Relaxed structures from a DFT study of Si on C's site near the interface of SiO2 on the polar faces of 4H-SiC (model 3)

They can include metastable forms and reference structures, such as a clean host or a free molecule. Learned potentials proposed many of the starting structures, and made any amorphous part.

A periodic cell (C90H8O62Si120, charge -2), relaxed in r2SCAN:
280
Lattice="11.0972 0 0 -0.4268 11.089 0 -0.2774 0.1456 26.3739" pbc="T T T"
Si 10.21 9.443 0.334
C 8.438 8.867 0.352
C 0.057 0.14 0.576
C 8.028 0.85 0.555
C 4.108 4.507 0.62
C 3.28 7.493 0.557
C 0.389 8.122 0.619
C 5.439 9.663 0.568
C 5.013 1.546 0.71
C 10.136 3.04 0.718
C 7.12 3.768 0.669
C 1.148 5.236 0.748
C 1.976 2.221 0.798
C 9.294 5.972 0.785
C 6.302 6.716 0.752
C 2.396 10.439 0.791
Si 7.227 10.136 0.948
Si 9.776 1.273 1.205
Si 6.732 2.028 1.292
Si 3.715 2.772 1.277
Si 0.726 3.521 1.349
Si 8.845 4.253 1.308
Si 5.843 5 1.299
Si 2.856 5.758 1.258
Si 8.032 7.251 1.266
Si 5.012 7.96 1.262
Si 2.014 8.678 1.319
Si 4.171 10.897 1.254
Si -0.117 6.484 1.354
Si 1.577 0.527 1.574
Si 7.206 10.155 3.117
C 9.776 1.321 3.166
C 6.706 2.096 3.195
C 3.72 2.781 3.195
C 0.754 3.528 3.24
C 8.861 4.217 3.21
C 5.849 5.006 3.196
C 2.866 5.731 3.176
C -0.098 6.472 3.241
C 8.043 7.156 3.196
C 4.962 7.908 3.181
C 2.062 8.67 3.223
C 4.09 10.915 3.187
C 10.248 9.391 3.295
C 1.581 0.554 3.379
Si 8.449 2.495 3.822
Si 5.43 3.3 3.82
Si 2.451 4.019 3.828
Si 10.563 4.754 3.848
Si 7.596 5.456 3.812
Si 4.55 6.213 3.816
Si 1.603 6.962 3.848
Si 9.736 7.744 3.841
Si 3.742 9.174 3.842
Si 6.149 0.441 3.882
Si 3.289 1.059 3.866
Si 0.319 1.826 3.883
Si 6.678 8.217 3.896
Si 0.764 9.863 3.894
Si 9.142 10.677 3.901
C 8.439 2.507 5.741
C 5.442 3.268 5.731
C 2.46 4.011 5.743
C 7.58 5.471 5.732
C 4.58 6.22 5.732
C 6.276 0.32 5.776
C 3.319 1.053 5.769
C 0.323 1.798 5.784
C 10.571 4.746 5.756
C 1.609 6.962 5.76
C 9.713 7.689 5.778
C 6.716 8.389 5.788
C 3.748 9.177 5.758
C 0.786 9.908 5.815
C 8.906 10.669 5.811
Si 5.867 4.993 6.346
Si 7.168 10.152 6.333
Si 1.608 0.552 6.397
Si 9.723 1.292 6.398
Si 6.724 2.036 6.362
Si 3.738 2.779 6.364
Si 0.755 3.52 6.381
Si 8.865 4.242 6.351
Si 2.881 5.731 6.373
Si -0.102 6.475 6.38
Si 8.02 7.187 6.382
Si 5.008 7.932 6.386
Si 2.045 8.68 6.403
Si 10.164 9.413 6.401
Si 4.158 10.901 6.389
C 8.874 4.251 8.249
C 5.865 4.991 8.247
C 1.604 0.558 8.308
C 9.721 1.291 8.283
C 6.723 2.027 8.252
C 3.734 2.775 8.259
C 0.762 3.518 8.285
C 2.883 5.728 8.277
C -0.086 6.476 8.29
C 8.017 7.199 8.275
C 5.004 7.934 8.282
C 2.038 8.675 8.311
C 10.153 9.418 8.316
C 7.157 10.142 8.254
C 4.157 10.894 8.281
Si 7.159 3.759 8.845
Si 10.99 0.058 8.935
Si 8.01 0.782 8.865
Si 5.003 1.539 8.877
Si 2.039 2.285 8.922
Si 10.148 3.009 8.887
Si 4.154 4.493 8.891
Si 1.182 5.242 8.918
Si 9.305 5.981 8.891
Si 6.309 6.716 8.879
Si 3.304 7.441 8.934
Si 8.447 8.919 8.918
Si 5.447 9.66 8.887
Si 2.454 10.403 8.924
Si 0.331 8.197 8.952
C 8.001 0.77 10.748
C 7.162 3.758 10.717
C 4.993 1.537 10.77
C 2.043 2.291 10.841
C 10.148 2.998 10.773
C 4.146 4.492 10.795
C 1.177 5.244 10.83
C 9.32 5.984 10.785
C 6.316 6.716 10.765
C 8.453 8.909 10.848
C 5.443 9.652 10.784
C 2.453 10.407 10.828
C -0.115 0.067 10.857
C 3.297 7.434 10.853
C 0.336 8.211 10.886
Si 6.721 2.023 11.295
Si 8.88 4.25 11.326
Si 5.874 4.987 11.322
Si 1.605 0.561 11.45
Si 9.666 1.294 11.436
Si 0.739 3.519 11.425
Si 8.024 7.162 11.447
Si 5.022 7.92 11.406
Si 7.153 10.141 11.401
Si 4.17 10.892 11.402
Si 3.759 2.781 11.476
Si 2.872 5.704 11.489
Si -0.086 6.48 11.479
Si 2.048 8.699 11.507
Si 10.146 9.44 11.527
C 6.715 2.001 13.11
C 5.856 4.99 13.142
C 8.905 4.26 13.152
C 1.605 0.593 13.338
C 0.708 3.523 13.311
C 5.028 7.884 13.287
C 7.138 10.116 13.285
C 4.189 10.887 13.293
C 9.611 1.305 13.369
C -0.062 6.491 13.407
C 8.027 7.116 13.382
C 3.791 2.785 13.467
C 2.866 5.68 13.459
C 2.079 8.726 13.45
C 10.149 9.467 13.503
Si 6.321 0.339 13.794
Si 3.359 1.027 13.932
Si 0.238 1.799 13.856
Si 8.283 2.658 13.876
Si 5.647 3.304 13.908
Si 10.512 4.763 13.908
Si 7.536 5.27 13.9
Si 4.635 6.14 13.889
Si 6.74 8.358 13.864
Si 9.714 7.688 14.036
Si 3.854 9.165 13.983
Si 8.772 10.671 14.025
Si 2.387 3.918 14.06
Si 1.651 6.999 14.057
Si 0.803 9.998 14.084
C 7.163 3.731 15.129
O 6.434 0.566 15.412
O 0.091 1.864 15.47
O 10.207 4.823 15.54
O 4.863 5.923 15.503
H 9.699 7.653 15.52
O 6.705 8.254 15.491
O 3.418 0.845 15.557
O 4.224 9.143 15.618
O 2.047 3.637 15.697
O 1.778 7.194 15.696
O 1.006 10.248 15.732
O 8.443 10.708 15.663
H 7.168 3.721 16.215
Si 1.01 2.645 16.539
Si 5.547 8.742 16.515
Si 7.091 11.124 16.491
Si 2.395 0.167 16.611
Si 10.509 4.872 17.129
Si 4.723 6.027 17.105
Si 1.87 6.743 17.25
O 6.288 9.952 17.299
O 1.703 1.447 17.355
O 7.863 1.21 17.522
O -0.006 3.415 17.533
O 0.602 5.846 17.513
O 3.184 5.858 17.509
O 5.213 7.522 17.522
O 5.521 4.846 17.845
O 2.716 10.526 17.824
O 9.323 5.474 18.049
O 1.826 7.842 18.429
Si 7.589 1.636 19.048
O 7.051 3.168 19.096
Si 5.739 4.101 19.273
O 10.515 7.599 19.437
Si 2.564 10.529 19.442
Si 9.6 6.24 19.488
O 6.47 0.677 19.739
O 4.467 3.183 19.688
Si 0.903 8.203 19.733
O 8.98 1.484 19.847
O 1.136 9.819 19.828
O 3.805 9.605 19.922
O 8.148 6.702 19.986
O 3.055 0.94 20.064
O 10.32 5.125 20.423
O 5.984 5.243 20.385
O 5.866 7.906 20.446
Si 3.82 2.176 20.803
Si 6.761 6.608 20.802
Si 4.761 8.929 21.041
O 1.353 7.609 21.174
Si 6.246 0.593 21.366
Si 9.087 1.493 21.478
O 4.984 1.539 21.728
O 2.849 3.025 21.768
O 5.509 10.154 21.79
O 9.524 2.997 21.866
Si 10.275 4.409 21.886
O 10.046 0.366 22.041
O 7.563 1.231 22.025
O 2.792 5.659 22.047
O 3.818 8.064 22.009
Si 2.471 7.231 22.289
O 7.084 6.522 22.374
O 0.65 4.208 22.492
Si 2.251 4.25 22.639
O 9.462 5.408 22.831
O 8.377 9.688 23.279
Si 8.177 6.105 23.488
Si 9.537 10.84 23.617
O 2.03 7.535 23.846
O 0.41 0.37 23.952
O 2.658 4.22 24.213
O 8.743 7.317 24.343
O 9.053 0.822 24.482
O 7.234 2.541 24.549
O 5.186 3.988 24.643
O 7.522 5.112 24.553
O 6.518 8.645 24.624
O 3.971 9.071 24.561
O 5.914 11.173 24.621
O 4.106 6.366 24.744
Si 8.21 8.816 24.706
Si 3.205 7.707 25.021
O 9.847 9.579 24.985
Si 7.59 1.07 25.077
Si 3.885 4.795 25.126
Si 5.379 9.683 25.097
Si 6.705 3.9 25.192
Si 0.915 0.621 25.44
O 1.489 2.152 25.714
O 1.769 10.676 25.73
H 4.727 1.688 25.985
H 9.908 3.228 25.994
H 0.812 5.367 26.023
H 6.047 6.873 26.032
H 0.364 7.989 25.958
H 9.074 6.127 26.069

A periodic cell (C90H8O62Si120), relaxed in r2SCAN:
280
Lattice="11.0972 0 0 -0.4268 11.089 0 -0.2774 0.1456 26.3739" pbc="T T T"
C 5.495 9.636 0.429
Si 7.333 10.109 0.439
C 8.024 0.862 0.483
C 5.013 1.536 0.646
C 7.122 3.781 0.646
C 4.105 4.515 0.587
C 3.227 7.508 0.558
C 11.085 0.038 0.737
C 1.929 2.179 0.729
C 10.114 3.045 0.716
C 1.124 5.24 0.741
C 9.246 6.04 0.845
C 6.318 6.722 0.774
C 0.248 8.195 0.815
C 2.386 10.407 0.795
Si 9.749 1.279 1.223
Si 6.732 2.026 1.239
Si 3.698 2.753 1.202
Si 5.008 7.957 1.218
Si 4.192 10.872 1.18
Si 0.714 3.507 1.325
Si 8.827 4.267 1.322
Si 5.841 4.985 1.299
Si 2.843 5.75 1.252
Si -0.136 6.468 1.393
Si 1.986 8.666 1.37
Si 7.971 7.227 1.53
C 8.293 9.086 1.5
Si 10.148 9.461 1.492
Si 1.603 0.534 1.597
Si 7.375 9.929 2.97
C 6.739 2.03 3.141
C 3.728 2.736 3.137
C 4.144 10.853 3.121
C 9.786 1.277 3.179
C 0.769 3.488 3.219
C 8.874 4.17 3.218
C 5.861 4.947 3.193
C 2.876 5.694 3.166
C 4.989 7.866 3.16
C -0.088 6.43 3.274
C 2.082 8.628 3.254
C 1.624 0.517 3.392
C 8.038 7.033 3.37
C 10.311 9.375 3.36
Si 6.251 0.325 3.729
Si 3.348 1.02 3.846
Si 8.467 2.454 3.824
Si 5.44 3.23 3.793
Si 2.47 3.974 3.815
Si 4.566 6.164 3.814
Si 3.778 9.123 3.835
Si 0.347 1.792 3.891
Si 10.578 4.702 3.867
Si 7.594 5.349 3.895
Si 1.625 6.913 3.875
Si 9.747 7.651 3.941
Si 6.678 8.141 3.98
Si 0.857 9.846 3.972
Si 9.139 10.674 3.992
C 6.345 0.233 5.666
C 3.362 1.002 5.745
C 8.469 2.457 5.732
C 5.465 3.205 5.702
C 2.485 3.961 5.727
C 4.605 6.17 5.726
C 3.775 9.125 5.745
C 0.352 1.753 5.782
C 10.592 4.699 5.766
C 7.597 5.394 5.782
C 1.634 6.914 5.772
C 9.743 7.655 5.822
C 6.731 8.337 5.831
C 0.814 9.864 5.843
C 8.942 10.617 5.844
Si 6.754 1.968 6.325
Si 1.648 0.518 6.409
Si 9.755 1.257 6.419
Si 3.767 2.73 6.358
Si 0.784 3.478 6.391
Si 8.891 4.183 6.381
Si 5.88 4.928 6.363
Si 2.908 5.679 6.381
Si -0.069 6.422 6.412
Si 8.035 7.126 6.417
Si 5.021 7.878 6.409
Si 2.08 8.628 6.423
Si 7.195 10.094 6.351
Si 4.209 10.847 6.354
Si 10.199 9.371 6.458
C 6.746 1.972 8.219
C 3.758 2.731 8.247
C 5.879 4.94 8.249
C 4.194 10.852 8.248
C 1.635 0.52 8.305
C 9.748 1.251 8.287
C 0.788 3.475 8.284
C 8.9 4.201 8.261
C 2.906 5.683 8.276
C -0.063 6.432 8.302
C 8.041 7.152 8.29
C 5.023 7.887 8.289
C 2.065 8.632 8.314
C 10.18 9.377 8.337
C 7.183 10.101 8.253
Si 7.178 3.708 8.842
Si 8.033 0.741 8.868
Si 5.029 1.496 8.867
Si 2.067 2.246 8.928
Si 10.175 2.968 8.902
Si 4.173 4.447 8.899
Si 1.206 5.198 8.93
Si 9.327 5.934 8.909
Si 6.328 6.667 8.891
Si 3.326 7.395 8.946
Si 8.468 8.875 8.936
Si 5.471 9.619 8.888
Si 2.487 10.365 8.919
Si 0.36 8.154 8.97
Si -0.505 11.111 8.95
C 8.023 0.736 10.743
C 7.18 3.719 10.709
C 5.015 1.502 10.756
C 2.066 2.257 10.838
C 10.171 2.961 10.778
C 4.164 4.455 10.793
C 1.197 5.208 10.829
C 9.339 5.947 10.792
C 6.335 6.679 10.767
C 5.463 9.618 10.776
C 2.477 10.374 10.817
C 3.317 7.398 10.853
C 0.358 8.175 10.888
C 8.474 8.872 10.851
C -0.519 11.121 10.858
Si 6.741 1.988 11.293
Si 8.898 4.212 11.332
Si 5.892 4.95 11.325
Si 9.687 1.26 11.442
Si 0.761 3.484 11.432
Si 5.042 7.889 11.406
Si 7.173 10.107 11.401
Si 4.192 10.861 11.398
Si 1.628 0.528 11.452
Si 3.781 2.746 11.477
Si 2.89 5.669 11.493
Si -0.066 6.444 11.485
Si 8.041 7.126 11.457
Si 2.071 8.667 11.508
Si 10.169 9.405 11.533
C 6.732 1.975 13.104
C 5.87 4.964 13.143
C 8.92 4.229 13.155
C 1.623 0.566 13.335
C 0.727 3.496 13.311
C 5.045 7.864 13.279
C 7.157 10.088 13.277
C 4.206 10.863 13.282
C 9.63 1.275 13.367
C -0.048 6.462 13.402
C 8.042 7.087 13.387
C 2.098 8.702 13.442
C 3.808 2.759 13.459
C 2.88 5.655 13.451
C 10.17 9.436 13.497
Si 6.338 0.312 13.782
Si 3.377 1.004 13.927
Si 0.255 1.774 13.859
Si 8.298 2.628 13.878
Si 5.662 3.276 13.906
Si 10.528 4.736 13.909
Si 7.55 5.241 13.904
Si 4.646 6.124 13.876
Si 6.756 8.333 13.866
Si 1.663 6.976 14.046
Si 9.731 7.659 14.037
Si 3.871 9.145 13.976
Si 8.794 10.64 14.016
Si 2.405 3.895 14.059
Si 0.822 9.972 14.082
C 7.174 3.702 15.129
O 6.454 0.539 15.398
O 0.102 1.857 15.472
O 10.22 4.81 15.54
O 4.852 5.952 15.491
H 9.72 7.628 15.521
O 6.716 8.248 15.493
O 3.436 0.833 15.55
O 4.238 9.143 15.609
O 2.066 3.628 15.695
O 1.764 7.188 15.681
O 1.023 10.231 15.727
O 8.471 10.67 15.651
H 7.176 3.697 16.214
Si 1.024 2.641 16.538
Si 5.56 8.754 16.512
Si 7.122 11.105 16.465
Si 2.407 0.161 16.6
Si 10.516 4.87 17.129
Si 4.697 6.07 17.084
Si 1.848 6.766 17.239
O 1.715 1.438 17.35
O 6.314 9.956 17.299
O 7.921 1.223 17.455
O 0.018 3.42 17.537
O 0.583 5.871 17.528
O 3.166 5.894 17.511
O 5.206 7.549 17.529
O 5.495 4.883 17.8
O 2.735 10.531 17.817
O 9.32 5.469 18.049
O 1.799 7.886 18.401
Si 7.592 1.712 18.939
O 6.98 3.201 18.992
Si 5.68 4.13 19.211
Si 9.592 6.306 19.443
O 10.468 7.688 19.385
Si 2.558 10.549 19.425
O 4.405 3.22 19.626
O 6.537 0.697 19.655
Si 0.871 8.25 19.691
O 8.986 1.745 19.76
O 1.123 9.86 19.82
O 3.797 9.623 19.919
O 8.126 6.722 19.96
O 3.046 0.955 20.065
O 5.948 5.241 20.353
O 10.372 5.271 20.43
O 5.849 7.9 20.523
Si 3.809 2.211 20.758
Si 6.745 6.582 20.776
Si 4.738 8.955 21.046
O 1.311 7.636 21.135
Si 6.266 0.641 21.262
Si 9.036 1.819 21.367
O 5.026 1.601 21.64
O 5.531 10.21 21.727
O 2.867 3.051 21.765
O 10.181 0.826 21.926
O 7.602 1.268 21.933
O 9.311 3.322 21.869
Si 10.302 4.599 21.897
O 3.761 8.138 22.035
O 2.751 5.703 22.053
O 7.122 6.423 22.345
Si 2.413 7.277 22.265
O 0.642 4.176 22.48
Si 2.252 4.272 22.625
O 9.658 5.695 22.892
O 8.661 9.774 23.006
Si 9.469 11.157 23.318
Si 8.237 6.157 23.473
O 1.917 7.561 23.821
O 6.189 8.76 24.058
Si 7.8 8.963 24.124
O -0.219 11.005 24.096
O 2.689 4.23 24.203
O 8.986 1.003 24.263
O 8.501 7.531 24.285
O 6.231 0.184 24.534
O 7.116 2.594 24.505
O 5.273 4.258 24.58
O 7.751 5.1 24.571
O 3.736 9.198 24.555
O 4.028 6.479 24.743
Si 5.195 9.775 24.911
Si 7.539 1.134 24.983
Si 3.062 7.772 25.008
Si 3.892 4.891 25.094
Si 6.748 3.994 25.168
O 7.923 9.887 25.429
Si 0.755 0.365 25.544
O 1.321 1.934 25.689
O 1.667 10.504 25.757
H 4.743 1.686 25.921
H 9.875 3.217 25.991
H 0.782 5.386 26.016
H 8.965 6.247 26.131
H 6.178 6.872 26.059
H -0.043 8.342 26.09

A periodic cell (C90H8O62Si120, charge +1, net moment 1 μB), relaxed in r2SCAN:
280
Lattice="11.0972 0 0 -0.4268 11.089 0 -0.2774 0.1456 26.3739" pbc="T T T"
C 5.509 9.63 0.438
Si 7.346 10.098 0.409
C 8.034 0.848 0.488
C 5.019 1.53 0.645
C 7.125 3.772 0.647
C 4.107 4.51 0.585
C 3.228 7.502 0.554
C -0.002 0.039 0.731
C 1.934 2.178 0.725
C 10.119 3.047 0.708
C 1.126 5.24 0.735
C 9.249 6.036 0.837
C 6.318 6.714 0.768
C 0.253 8.194 0.806
C 2.397 10.405 0.796
Si 9.761 1.282 1.208
Si 6.738 2.015 1.231
Si 3.703 2.75 1.196
Si 2.845 5.745 1.246
Si 5.003 7.946 1.206
Si 4.205 10.867 1.174
Si 0.719 3.508 1.318
Si 8.829 4.265 1.313
Si 5.84 4.975 1.292
Si -0.133 6.467 1.385
Si 1.99 8.663 1.361
Si 7.971 7.216 1.512
C 8.305 9.076 1.492
Si 10.161 9.464 1.474
Si 1.612 0.533 1.591
Si 7.414 9.89 2.942
C 6.758 2.002 3.142
C 3.734 2.73 3.136
C 4.174 10.837 3.123
C 9.8 1.298 3.17
C 0.772 3.494 3.214
C 8.874 4.183 3.213
C 5.864 4.937 3.19
C 2.871 5.691 3.163
C 4.969 7.852 3.152
C 2.07 8.629 3.249
C -0.093 6.436 3.268
C 1.634 0.516 3.389
C 8.029 7.051 3.36
C 10.294 9.384 3.351
Si 6.239 0.337 3.794
Si 8.475 2.468 3.83
Si 5.44 3.223 3.8
Si 2.471 3.974 3.818
Si 4.554 6.147 3.817
Si 3.764 9.115 3.842
Si 3.355 1.022 3.854
Si 0.363 1.805 3.894
Si 10.58 4.708 3.868
Si 7.588 5.353 3.899
Si 1.62 6.912 3.877
Si 9.745 7.654 3.943
Si 6.629 8.118 3.973
Si 0.853 9.854 3.976
Si 9.161 10.724 3.985
C 6.339 0.239 5.683
C 3.362 1.003 5.747
C 8.468 2.465 5.732
C 5.466 3.206 5.703
C 2.485 3.962 5.726
C 4.602 6.17 5.724
C 3.767 9.126 5.745
C 0.352 1.756 5.78
C 10.591 4.703 5.763
C 7.593 5.401 5.78
C 1.63 6.915 5.77
C 9.739 7.66 5.816
C 6.721 8.349 5.81
C 0.807 9.868 5.842
C 8.93 10.627 5.824
Si 6.756 1.98 6.341
Si 1.645 0.521 6.417
Si 9.753 1.268 6.424
Si 3.765 2.732 6.366
Si 0.783 3.482 6.397
Si 8.891 4.192 6.387
Si 5.878 4.931 6.369
Si 2.903 5.68 6.386
Si -0.071 6.424 6.416
Si 8.034 7.131 6.415
Si 5.011 7.88 6.414
Si 2.072 8.627 6.43
Si 7.192 10.097 6.365
Si 4.197 10.844 6.371
Si 10.194 9.372 6.457
C 6.744 1.975 8.223
C 3.755 2.734 8.248
C 5.876 4.943 8.248
C 1.632 0.523 8.305
C 9.745 1.253 8.284
C 0.785 3.479 8.284
C 8.897 4.206 8.26
C 2.902 5.686 8.275
C -0.068 6.437 8.3
C 8.034 7.158 8.283
C 5.02 7.89 8.286
C 2.061 8.636 8.313
C 10.174 9.383 8.331
C 7.18 10.103 8.252
C 4.191 10.854 8.252
Si 7.176 3.713 8.849
Si 8.032 0.745 8.875
Si 5.025 1.499 8.875
Si 2.064 2.25 8.934
Si 10.173 2.972 8.906
Si 4.169 4.45 8.905
Si 1.202 5.202 8.935
Si 9.323 5.938 8.912
Si 6.324 6.669 8.895
Si 8.466 8.877 8.942
Si 5.467 9.62 8.895
Si 2.482 10.367 8.927
Si 3.322 7.397 8.951
Si 0.355 8.157 8.974
Si -0.507 11.114 8.955
C 8.02 0.738 10.743
C 7.177 3.722 10.71
C 5.012 1.504 10.757
C 2.062 2.26 10.838
C 10.167 2.964 10.777
C 4.16 4.457 10.794
C 1.193 5.211 10.829
C 9.334 5.951 10.79
C 6.332 6.682 10.766
C 8.47 8.875 10.85
C 5.461 9.62 10.776
C 2.474 10.377 10.818
C 3.313 7.401 10.852
C 0.354 8.179 10.886
C -0.522 11.124 10.858
Si 6.738 1.991 11.298
Si 8.895 4.215 11.336
Si 5.888 4.953 11.33
Si 9.684 1.263 11.448
Si 0.757 3.488 11.436
Si 5.039 7.891 11.411
Si 7.17 10.109 11.406
Si 4.189 10.863 11.403
Si 1.624 0.532 11.457
Si 3.777 2.749 11.484
Si 2.887 5.671 11.498
Si -0.07 6.448 11.489
Si 8.038 7.128 11.463
Si 2.067 8.67 11.512
Si 10.165 9.408 11.538
C 6.729 1.977 13.106
C 5.866 4.966 13.145
C 8.916 4.231 13.155
C 1.619 0.569 13.336
C 0.723 3.499 13.311
C 5.042 7.866 13.28
C 7.153 10.09 13.277
C 4.203 10.865 13.282
C 9.627 1.278 13.368
C 2.877 5.658 13.45
C -0.051 6.465 13.402
C 8.039 7.089 13.388
C 2.095 8.705 13.441
C 3.805 2.761 13.459
C 10.167 9.439 13.496
Si 6.335 0.314 13.786
Si 3.374 1.006 13.93
Si 0.252 1.777 13.863
Si 8.295 2.631 13.882
Si 5.659 3.278 13.91
Si 10.524 4.738 13.912
Si 7.547 5.243 13.907
Si 4.642 6.126 13.88
Si 6.752 8.335 13.869
Si 1.661 6.979 14.048
Si 9.728 7.662 14.041
Si 3.867 9.147 13.979
Si 8.791 10.642 14.019
Si 2.402 3.897 14.062
Si 0.819 9.975 14.085
C 7.172 3.705 15.13
O 6.452 0.54 15.399
O 0.098 1.862 15.474
O 10.211 4.808 15.54
O 4.849 5.952 15.492
H 9.716 7.632 15.523
O 6.711 8.247 15.495
O 3.434 0.834 15.551
O 4.235 9.145 15.609
O 2.063 3.629 15.694
O 1.77 7.193 15.679
O 1.021 10.233 15.727
O 8.467 10.668 15.651
H 7.173 3.7 16.215
Si 1.022 2.644 16.542
Si 5.555 8.753 16.516
Si 7.12 11.104 16.468
Si 2.405 0.163 16.604
Si 10.511 4.873 17.129
Si 4.692 6.067 17.087
Si 1.847 6.767 17.238
O 6.311 9.956 17.301
O 1.713 1.44 17.351
O 7.92 1.225 17.452
O 0.019 3.428 17.54
O 0.571 5.885 17.515
O 3.16 5.888 17.509
O 5.199 7.548 17.53
O 5.494 4.881 17.8
O 2.733 10.532 17.819
O 9.315 5.468 18.051
O 1.802 7.885 18.402
Si 7.592 1.711 18.936
O 6.983 3.2 18.996
Si 5.681 4.127 19.21
Si 9.59 6.307 19.441
O 10.467 7.688 19.385
Si 2.559 10.548 19.427
O 4.407 3.217 19.625
O 6.542 0.694 19.656
Si 0.87 8.25 19.689
O 8.988 1.739 19.756
O 1.124 9.858 19.824
O 3.798 9.621 19.919
O 8.127 6.723 19.965
O 3.051 0.951 20.071
O 5.947 5.239 20.354
O 10.371 5.271 20.428
O 5.848 7.898 20.529
Si 3.816 2.208 20.758
Si 6.744 6.578 20.773
Si 4.738 8.955 21.046
O 1.31 7.633 21.135
Si 6.271 0.637 21.262
Si 9.039 1.813 21.361
O 5.036 1.602 21.642
O 5.53 10.208 21.735
O 2.878 3.047 21.771
O 10.19 0.826 21.924
O 7.612 1.255 21.94
O 9.314 3.315 21.868
Si 10.306 4.591 21.889
O 3.761 8.142 22.043
O 2.757 5.702 22.057
O 7.121 6.417 22.346
Si 2.415 7.276 22.257
O 0.646 4.17 22.474
Si 2.255 4.269 22.617
O 9.661 5.676 22.897
O 8.671 9.769 23.002
Si 9.482 11.151 23.308
Si 8.241 6.145 23.464
O 1.922 7.556 23.822
O 6.201 8.752 24.06
Si 7.815 8.947 24.11
O -0.206 10.998 24.091
O 2.685 4.229 24.203
O 9.002 0.985 24.276
O 8.514 7.518 24.281
O 6.247 0.175 24.544
O 7.131 2.59 24.509
O 5.272 4.239 24.584
O 7.747 5.104 24.58
O 3.744 9.195 24.568
O 4.041 6.474 24.748
Si 5.206 9.766 24.901
Si 7.553 1.13 24.974
Si 3.067 7.763 24.997
Si 3.892 4.883 25.084
Si 6.751 3.99 25.162
O 7.949 9.856 25.431
Si 0.768 0.367 25.531
O 1.327 1.937 25.687
O 1.682 10.511 25.758
H 4.749 1.681 25.919
H 9.881 3.226 25.983
H 0.784 5.386 26.01
H 8.965 6.244 26.123
H 6.172 6.861 26.052
H -0.038 8.341 26.081
